Calculated properties

Formula & System & Theory & Remark & Size of the quadrupole coupling C_Q of ⁶⁷Zn (mean over 4 sites where that is Zn) [MHz] & Size of the quadrupole coupling C_Q of ⁶⁷Zn (lowest of 4 sites where that is Zn) [MHz] & Size of the quadrupole coupling C_Q of ⁶⁷Zn (highest of 4 sites where that is Zn) [MHz] & Scatter (1σ) of the size of the quadrupole coupling C_Q of ⁶⁷Zn (over 4 sites where that is Zn) [MHz] & Size of the quadrupole coupling C_Q of ⁷¹Ga (mean over 31 sites where that is Ga) [MHz] & Size of the quadrupole coupling C_Q of ⁷¹Ga (lowest of 31 sites where that is Ga) [MHz] \\
\hline
amorphous mixed oxide of indium, gallium and zinc in the atomic proportions 1:4:1 & metal with a share of the trapped electrons at an O vacancy holding one H (charge -1; with two electrons trapped on metals) & HSE06 on r²SCAN geometries & such values missed their lab check; a learned potential made the glass; some sites may ionize in a larger cell; some sites include a lasting rearrangement of the glass; most sites are probably less stable than at charge +1 & 21.9 & 12.4 & 37.0 & 11.7 & 25.5 & 8.3 \\